formula, space group, system, functional, remark, result
"bare NiSi(010), in the setting Pnma, whose b is the shortest axis", -, "Ti atom (bonded to 4 O, and to 2 Ni of the surface) of intact adsorbed Ti(OMe)4, coverage 0.89 per nm²", r2SCAN ΔSCF on r2SCAN+rVV10 geometries, "not checked against measurements; the thin slab distorts; the surface is metastable, as it has a lower form; partly dissociated, with a bond stretched by over 18%; less sure for a transition metal in a compound", "core-level Ti 2p3/2 binding-energy shift (relative to Ti bonded to 4 O in gaseous Ti(OMe)4, after adding the adsorbate-free surface's work function) -2.46 eV; initial-state part of the Ti 2p3/2 shift (relative to Ti bonded to 4 O in gaseous Ti(OMe)4, after adding the adsorbate-free surface's work function) 1.53 eV; final-state (screening) part of the Ti 2p3/2 shift (relative to Ti bonded to 4 O in gaseous Ti(OMe)4, after adding the adsorbate-free surface's work function) -3.99 eV"
titanium disilicide, "Cmcm, #63", "point defect Y_Ti, chemical-potential range limited by precipitation of the pure elements or by vacancies forming spontaneously, without other compounds as competing phases", optB86b-vdW on r2SCAN geometries, not checked against measurements, "defect formation energy of dissolved Y, Ti-rich chemical potentials, bulk Y reference 1.00 eV; defect formation energy of dissolved Y, Si-rich chemical potentials, bulk Y reference -0.69 eV"
clean TiN(100), -, "C atom (in C2H5; bonded to 2 H and C, and to Ti of the surface) of the adsorbed product of the step ZnEt2 → ZnEt* + Et*, adsorbed at a surface density of 0.86 × 10¹⁴ per cm²", r2SCAN ΔSCF on r2SCAN+rVV10 geometries, not checked against measurements; the product may have lower forms, "ΔBE (C 1s, adsorbate-free surface WF added) vs. C bonded to 3 H and C in DEZn gas -4.42 eV; initial-state part of the C 1s shift (relative to C bonded to 3 H and C in gaseous ZnEt2, after adding the adsorbate-free surface's work function) -1.50 eV; final-state (screening) part of the C 1s shift (relative to C bonded to 3 H and C in gaseous ZnEt2, after adding the adsorbate-free surface's work function) -2.92 eV"
amorphous In-Zn oxide (In:Zn = 1:5), -, "O atom (bonded to 4 Zn at 1.97 to 2.04 Å), defect-free, quenched sample 4", LAK on r2SCAN geometries, such values missed their lab check; a learned potential made the glass, ¹⁷O QCC (C_Q) 3.06 MHz
gaseous CH2tBu, -, name: neopentyl radical, binary-encounter-Bethe (BEB) theory on G0W0 levels//ωB97X-D3(BJ), this method missed its lab check, maximum total ionisation cross section by electron impact 14.7 Å²
freestanding MgO thin film with (100) surfaces and 7 cation layers derived from the Fm-3m rocksalt structure, -, "3×3 cell, bare, 1 Ba_Mg per 79 Å² cell, dopants in the outermost cation layer", r2SCAN+rVV10, not checked against measurements, avg. effective CN of Ba 4.0; average Ba bond length 2.505 Å; average atoms-in-molecules (AIM) charge on barium 1.49 e; average change in host bond vectors far from the dopant sites 0.00 Å
antiferrodistortive strontium titanate, -, "point defect Ag_Ti, charge -3, atom: Ti with 6 O at 1.78 to 2.05 Å, 3.9 Å from the defect", r2SCAN, -, ground-state partial charge on titanium from Bader analysis 2.24 e; defect-induced change in the Bader charge on titanium -0.05 e
clean CaO(100), -, "reaction CaCl2(NH3)* + NH3(g) → CaCl2(NH3)2* at a top Ca atom (originally bonded to 5 O), simulation cell with a 1.37 nm² cross-section parallel to the surface", r2SCAN+rVV10, not checked against measurements; a state may be metastable, reaction energy of the ligand uptake step -0.47 eV
the reaction Si(CH3)3(N(C(CH3)(NCH3))(CH3))* → Si(CH3)2(N(C(CH3)(NCH3))(CH3))* + CH3* on Co(0001), -, -, rev-vdW-DF2, -, "dTS(Si-C), breaking bond 2.01 Å; ν‡ (magnitude of the imaginary frequency, fixed slab) 140 cm⁻¹; net Bader charge of the adsorbate at the transition state -0.41 e; ZPE correction to Ea,fwd -0.03 eV"
the reaction SiHCl3* → SiHCl2* + Cl* on Si-terminated tetragonal MoSi2(112) precovered with 19.4 Mo per nm², -, 1.24 nm² cell, RPBE//rev-vdW-DF2, no saddle was found on the path; it binds differently on the clean surface; further bonds break past the saddle, "difference in the proposed energy profile's maximum, precovered minus clean surface, with the gas phase as energy zero -0.74 eV"
one V atom on free-standing monolayer 1H-MoSe2 with two neighbouring empty Se columns, -, "where it lands, in a periodic sheet of 77 atoms", r2SCAN+rVV10, -, ε_HOMO relative to E_vac on the atom's side -5.19 eV; energy of the lowest unoccupied state referenced to the atom-side vacuum level -4.73 eV
beta-Si3N4, P63/m, "P on Si's site next to P on Si's site, net spin 1 μB at charge +1 and 0 μB at charge 0, in a metastable form at charge 0", DD-r2SCAN, one charge is never the lowest (negative U); such values missed their lab check, emission FWHM at 0 K for electron capture in charge state +1 0.61 eV; 0 K emission peak width (FWHM) for capture of a VBM hole by the 0 charge state 0.64 eV
subsurface F interstitial at the Si-terminated NiSi2(111) surface, -, "weakest-bound of 5 F_ads per cell (9.8 nm⁻²) taken to its lowest-energy site with depth between 2.58 and 5.16 Å, the rest remaining F_ads", BEEF-vdW on rescaled rev-vdW-DF2 geometries, "the same calculation in rev-vdW-DF2 missed its lab check on pure metals; reference state: metastable, as a structure with another adatom moved lies lower", relative energy (on-surface fluorine taken as zero) 3.48 eV
coherently strained Si on Si0.75Ge0.25(001), -, "Si atom (bonded to 1 H at 1.67 Å, 3 Si at 2.34 Å and 1 Ge at 2.59 Å; bonded to the added H; 7.8 Å into the Si0.75Ge0.25 from the other interface) at interstitial H (charge -1; 7.7 Å into the Si0.75Ge0.25 from the interface) in a stack", r2SCAN ΔSCF on HSE06 geometries, atoms' shifts narrowly missed their lab check; one small model of the interface; the frozen core made Si's shifts 12% too large in test molecules, EB(Si 2p) − ⟨EB⟩(Si 2p inside defect-free Si0.75Ge0.25) -0.42 eV
interstitially incorporated Hf in amorphous W2C, -, "relaxed from the largest voids, site-averaged", r2SCAN, this method missed its lab check; a learned potential made the glass; the glass settled further at some sites; other atoms move most in some hops; single hops understate the barrier to diffusion, smallest single-jump activation barrier 3.39 eV
the transition state of the gas-phase oxygen transfer IrH(PF3)3 + N2O → IrH(O)(PF3)3 + N2, -, singlet path, ωB97X-D3(BJ), -, imaginary frequency ν‡ (absolute value) 882 cm⁻¹; overall charge on the first reactant's atoms by Hirshfeld (stockholder) partitioning 0.01 e
2H-tungsten disulfide, -, "V_S–N_S complex, 2H polytype, experimental lattice parameters, -1 charge state, C1-symmetric", r2SCAN, -, average distance between the defect N atom and 3 neighboring W atoms 2.017 Å; net μ_spin 0 μB
Ir, Fm-3m, "randomly placed Mo atoms on Ir sites, 2.9 per 100 lattice sites", r2SCAN on PBEsol geometries, -, "electronic density of states at the Fermi energy, N(EF) 0.83 states/(eV atom)"
hydroxylated (101) face of α-cristobalite SiO2 with 4.9 OH nm⁻² present as single silanols, -, "band of the Si-O stretch of O bonded to Si and Sn (mixed with the Sn-O stretch of O bonded to Si and Sn; one mode per cell) at the reacting site before the step Sn-O-H* + HfCl4 → Sn-O-HfCl3* + HCl (earlier: SnCl4 binds at O-H and loses Cl as HCl, then H2O replaces the grafted group's Cl with OH, releasing HCl (three times)), cell covering 1.6 square nanometres", r2SCAN+rVV10, not checked against measurements, infrared intensity per cell for polarization perpendicular to the surface 440 km/mol
Bi_3 on bare Si(100)-p(2×2) with tilted (buckled) dimers, -, before reaction with the surface, rev-vdW-DF2, the same calculation in r2SCAN+rVV10 missed its lab check, ΔE(upright or heaped − flat-lying) 0.97 eV
a 4-layer stack of GaS in AbbA BaaB AbbA BaaB stacking, -, "sites lettered from the bottom, anions in capitals", rev-vdW-DF2 with spin-orbit coupling, not checked against measurements, change in average atomic-site electrostatic potential from layer 1 to layer 2 (numbered from the bottom up) 7.9 mV; change in average atomic-site electrostatic potential from layer 2 to layer 3 (numbered from the bottom up) 0.0 mV; change in average atomic-site electrostatic potential from layer 3 to layer 4 (numbered from the bottom up) -7.9 mV
polar Pca2_1 Hf0.5Zr0.5O2(111) slab between the (0001) faces of two ruthenium electrodes shorted together, -, "6 cation planes thick, ordered alloy, hcp Ru strained to fit the film, abrupt single-domain model, polarization counted from cubic fluorite, with Mo in place of all the outermost cations and 1 O added for each outermost cation at its top interface, polarized toward the top interface, planes counted from the interface that the polarization points away from", r2SCAN+rVV10, not checked against measurements; the film became distorted at an interface, average Bader charge of the cations in cation plane 1 2.58 e; average Bader charge of the cations in cation plane 2 2.67 e; average Bader charge of the cations in cation plane 3 2.67 e; average Bader charge of the cations in cation plane 4 2.67 e; average Bader charge of the cations in cation plane 5 2.67 e; average Bader charge of the cations in cation plane 6 2.17 e
a Ga dangling bond (backed by three N) with Ge in place of the Ga near the interface of SiO2 on the polar faces of Al0.25Ga0.75N, -, "0.6 Å into the Al0.25Ga0.75N from interface 1, the metal face, (0001), of Al0.25Ga0.75N against SiO2", HSE06, one site in one model; includes a wider rearrangement of the stack; this method missed its lab check, +2/+1 CTL relative to the Al0.25Ga0.75N VBM 1.29 eV; +1/0 CTL relative to the Al0.25Ga0.75N VBM 1.80 eV
V_P near the HfO2/InP(001) interface with In termination, -, "8.0 Å into the InP from interface 1, the upper cation-terminated (001) face of InP against HfO2, at a site bonded to 4 In, Fermi level at the VBM of InP, against black P", HSE06, one site in one model; not converged with the cell's size; not checked against measurements, E_f (q = +3) 1.31 eV; E_f (q = +2) 1.75 eV; E_f (q = +1) 1.76 eV
CH3CHNH(ads) → CH3CNH(ads) + H(ads) on the Pt(111) surface, -, -, harmonic transition-state theory on rev-vdW-DF2, this method missed its lab check on barriers, "base-10 logarithm of the forward reaction rate constant in s⁻¹ at 200 °C 8.3; base-10 logarithm of the forward reaction rate constant in s⁻¹ at 300 °C 9.3; base-10 logarithm of the forward reaction rate constant in s⁻¹ at 400 °C 10.0; common logarithm of the rate constant of the back reaction in s⁻¹ per site, at 300 °C and unit coverages 3.5; log10 γ at 300 °C, γ = reaction probability per gas-surface collision 0.0"
aqueous H2O2/F⁻ oxidation of the edge SiHF-Si bond on an H-terminated Si10 cage representing Si(100), -, "3 extra explicit H2O, preassociated etchant at 1 mol/L, multistep oxidation", r2SCAN-D4/SMD//B3LYP-D4, "this method missed its lab check; B3LYP-D4 and ωB97M-V disagree, so the saddle may be misplaced", "Gibbs free energy barrier at 25 °C (largest rise from the reactants or any preceding minimum, including off-path minima) 36.9 kJ mol⁻¹; log10 of the reaction rate per bond in 1/s from the Eyring equation at 25 °C with the preassociated etchant complex at 1 M 6.3"
Ga-Zn-O in the amorphous phase (Ga:Zn at. ratio 2:1), -, "O atom (bonded to 2 Ga and 1 Zn; 2.94 Å from the defect) at an O vacancy (charge +2; the missing O was bonded to 2 Ga and 2 Zn; nearest metals Ga at 2.2 Å, Zn at 2.4 Å, Ga at 2.4 Å, Zn at 2.7 Å and Zn at 2.8 Å)", HSE06 on r2SCAN geometries, such values missed their lab check; a learned potential made the glass, ¹⁷O QCC (C_Q) -5.77 MHz
adsorbate-free Al(111), -, "reaction TiCl4 → TiCl3* + Cl* (dissociative adsorption), cell cross-section 1.10 nm² parallel to the surface", RPBE//r2SCAN+rVV10, not checked against measurements, reaction energy relative to the separated reactants 0.11 eV
hydroxylated wurtzite ZnO(0001) with a bridging OH density of 5.6 × 10¹⁴ cm⁻², -, "surface O atom (bonded to H and Zn; accepting an H bond from N; 0.7 Å above the adsorbate-free surface's top heavy atom) beside the adsorbed product of the step OH* + N2H4 → NHNH2* + H2O, adsorbed at a surface density of 0.92 × 10¹⁴ per cm²", r2SCAN ΔSCF on r2SCAN+rVV10 geometries, the slab has an unscreened polarization field; the slab's own field lowers the top's lines by roughly 0.2 eV against the substrate's; the product may have lower forms, "O 1s binding energy (referenced to the vacuum level of the adsorbate-free surface, calibrated to one measured line) 533.85 eV; O 1s core-level shift with respect to the substrate line 0.58 eV; initial-state term of ΔEB(O 1s) relative to the substrate line -0.69 eV"
gaseous Pt(allyl)2, -, name: bis(allyl)platinum, G0W0@ωB97X-D3(BJ)//ωB97X-D3(BJ), not checked against measurements, "ionisation energy of occupied level 1, counted from the highest, degenerate levels grouped 7.8 eV; ionisation energy of occupied level 2, counted from the highest, degenerate levels grouped 8.5 eV; ionisation energy of occupied level 3, counted from the highest, degenerate levels grouped 8.9 eV; ionisation energy of occupied level 4, counted from the highest, degenerate levels grouped 9.3 eV; ionisation energy of occupied level 5, counted from the highest, degenerate levels grouped 10.9 eV; ionisation energy of occupied level 6, counted from the highest, degenerate levels grouped 11.0 eV"
gaseous RuOCl2(CO)2, -, -, ωB97X-D3(BJ), spin-contaminated; a ground state's spin is unsure, permanent dipole moment 0.65 D
In-Zn-O in the amorphous phase (In:Zn at. ratio 5:1), -, "O atom (bonded to 3 In and 1 Zn; to 4 In without the defect; 2.57 Å from the defect) at interstitial H (charge -1; as H on metal; nearest metals In at 1.8 Å, In at 2.3 Å, In at 2.5 Å, In at 3.1 Å and In at 3.1 Å)", r2SCAN, "not checked against measurements; a learned potential made the glass; usually not the lowest form at this charge; includes a lasting rearrangement of the glass; without the cell's charged background, about 0.2 eV higher per unit of positive charge; with the core hole its sign may differ", "O 1s binding energy shift in the initial-state approximation, relative to the O mean in the pristine film -0.18 eV; O 1s binding energy shift in the initial-state approximation, relative to the same atom without the defect -0.27 eV"